- Ta2GeSn in P3m1, no. 156: DFT-r2SCAN (remark: doubtful: it includes the strain energy of another functional's geometry) formation energy 0.45 eV/atom
- P3Se2S in P-3m1, no. 164: DFT (LDA) (remark: doubtful) density of electronic states g(E) within roughly 0.2 eV on either side of the Fermi level 0.517 states/eV per atom
- MoW3S6Se2 in P3m1, no. 156: PBE+D3(BJ) lattice constant a 3.182 angstrom, cell length c 24.52 angstrom, density ρ 7.704 g/cm3, nearest-neighbor distance averaged over all atoms 2.428 angstrom, minimum first-shell distance around W 2.406 angstrom, maximum first-shell bond length around tungsten 2.525 angstrom
- Ti2CN in Pmm2, no. 25: DFT (LDA) density of electronic states g(E) within roughly 0.2 eV on either side of the Fermi level 0.765 states/eV per atom, Fermi velocity averaged over the Fermi surface 2.271 10⁵ m/s
- ReMoSe4 in Cm, no. 8: r²SCAN+D3(BJ) formation energy -0.46 eV/atom
- ZnIn2GeO6 in P-6m2: MACE-MPA-0 (machine-learned potential) minimum optical phonon frequency ω_min at the Γ point (imaginary modes negative) 59.31 1/cm
- AlGa2SbAs2 in Cm, no. 8: DFT-r2SCAN theoretical band gap 1.00 eV
- TaTiSi2 in Pmm2, no. 25: PET-OMat-S (machine-learned potential) minimum optical phonon frequency ω_min at the Γ point (imaginary modes negative) 98.79 1/cm
- Hf2LaKO6 in Pmm2, no. 25: DFT-PBE theoretical band gap 3.62 eV
- SnSi4C in Cm, no. 8, -0.75% biaxial strain parallel to (010): DFT-PBE (remark: doubtful) density of electronic states g(E) within roughly 0.4 eV on either side of the Fermi level 0.113 states/eV per atom
- Ba2HfO4 in I4/mmm: DFT-PBEsol theoretical band gap 3.37 eV
- Sn2CdMgO6 in R3, no. 146, uniaxially strained by +2% along [1-100], zero transverse strain: DFT-PBEsol m_e* 0.22 m_e